First-principles data

crystal, symmetry, system, functional, remark, result, lab value
rhombohedral Ni4Pd, R-3m, "(10-11) slab, 6.6 Å slab", MACE-MPA-0 (machine-learned potential), -, surface energy 2.20 J/m², -
monoclinic Br2NbSSe, C2/m, "S-site As (As_S), 1 out of 6", PBE+D3(BJ), -, net spin moment of the cell 0.999 μB; largest spin moment on one atom 0.316 μB, -
MnCo2Ge, Fm-3m, "V substituting for Mn, 12.5% V", DFT-PBEsol, -, density of states within about 0.4 eV of the Fermi level 0.453 states/eV per atom; spin polarisation near the Fermi level 46.66 %; net spin moment of the cell 38 μB; largest spin moment on one atom 2.976 μB, -
rhombohedral Mg2SSe, R-3m, "(11-20) slab, 5.6 Å slab", HSE06@PBE, -, electron affinity 3.86 eV, -
tetragonal Fe2MnNi, P4/mmm, -, DFT-PBEsol, -, density of states within about 0.2 eV of the Fermi level 1.721 states/eV per atom; mean Fermi velocity 2.518 10⁵ m/s; largest spin moment on one atom 0.000 μB, -
W2SSe3, P-1, "neutral S vacancy, 24-atom cell, from the pure elements", r²SCAN+D3(BJ), -, formation energy 3.76 eV, -
PrHg2, P6/mmm, -, DFT-PBEsol, not the ground state, net magnetic moment 0.95 μB per atom, -
trigonal MoS3SeTi, P3m1, "neutral Se-on-S antisite defect (Se_S) (site 2 of 3), 24-atom supercell", DFT-r2SCAN, doubtful, density of states within about 0.4 eV of the Fermi level 0.273 states/eV per atom, -
orthorhombic AgF2Li, Pmn2_1, "(100) slab, 9.4 Å slab", DFT-PBEsol, -, electron affinity 4.84 eV, -
monoclinic Al4OsRu, C2/m, "(100) slab, 12.5 Å slab", DFT-HSE06, "doubtful: the k-mesh, or the interpolation on it, may be too coarse", work function 2.94 eV, -
monoclinic CoFe2Ni, Cm, "(010) slab, 5.0 Å slab", SevenNet-0 (machine-learned potential), -, surface energy 2.41 J/m², -
monoclinic Se4SnTi, C2/m, -, DFT (LDA), doubtful: it includes the strain energy of another functional's geometry, formation energy -0.67 eV per atom, -
rhombohedral AlGa3O6, R3, "Al-site Sn (Sn_Al), 1 out of 4", DFT-PBEsol, doubtful, substitution energy 5.84 eV, -
YFe4Al8, I4/mmm, -, DFT-PBEsol, -, lattice constant a 8.634 Å; lattice constant c 4.983 Å, "a = 8.72, c = 5.04 Å (CeMn4Al8 type (ordered ThMn12), X-ray diffraction)"
cubic gallium(III) nitride, -, "neutral H interstitial defect (H_i), 32-atom supercell", DFT-r2SCAN, -, computed widest gap near the Fermi level 2.127 eV; computed gap between filled and empty levels 0.000 eV, "undoped GaN (zincblende, F-43m): band gap 3.3 eV (0 K, direct)"
tetragonal HfO8Si2Zr, I-4m2, "neutral Si-site vacancy (V_Si) (site 2 of 2), relative to the pure elements, supercell of 36 atoms", DFT-PBE, -, formation energy 14.67 eV, -
Sb8Se6Te3S3, -, sheet, PBEsol+D3(BJ), doubtful, ionization potential 4.86 eV, -
tetragonal AgGaMnNi, P4mm, "(110) slab, 6.1 Å slab", DFT-PBE, -, net magnetic moment 0.96 μB per atom, -
Ti2NbCN2, P-3m1, "(10-10) surface, 5.3 Å film", DFT-PBE, -, surface energy 2.55 J/m², -
rhombohedral Al2As2In3Sb3, R3m, -, PET-MAD-S 1.6 (machine-learned potential), -, shear modulus (Hill average) 24.74 GPa; Young's modulus (Hill average) 63.81 GPa; elastic constant C11 85.75 GPa; elastic constant C12 33.13 GPa; elastic constant C13 29.16 GPa; elastic constant C33 100.5 GPa, -
orthorhombic Cd2MgTe4Zn, Amm2, -, DFT-r2SCAN, -, lattice constant a 4.536 Å; lattice constant b 9.130 Å; lattice constant c 12.80 Å, -
orthorhombic FeSTe, Pmn2_1, "(100) slab, 3.6 Å slab", DFT-PBEsol, doubtful, work function 4.75 eV, -
Al2PAs, Cm, -, DFT-PBEsol, -, shear modulus (Hill average) 42.55 GPa; Young's modulus (Hill average) 108.3 GPa; Poisson's ratio (Hill average) 0.273; Vickers hardness (empirical estimate) 6.425 GPa, -
monoclinic Cl4Hf3N4Zr, Cm, -, optB88-vdW, -, mean electron effective mass 0.92 electron masses, -